{"formula": "(NH2 + H)/Si(100)-(2×1) (one pair per dimer, all NH2 on one side of the row)", "case": "Si atom (bonded to 4 Cl, and to N of the surface) of intact adsorbed SiCl4, surface coverage 0.85 nm⁻²", "xc": "PBEsol ΔSCF on r²SCAN+rVV10 geometries", "remark": "its lab check passed, but had no case like this; less sure, as electrons probably drifted into a level that the hole pulls down", "Si 2p3/2 BE (vs. E_vac of the adsorbate-free surface, one-point calibration to experiment) [eV]": 107.27, "Si 2p3/2 core-level shift with respect to the substrate line [eV]": 3.89}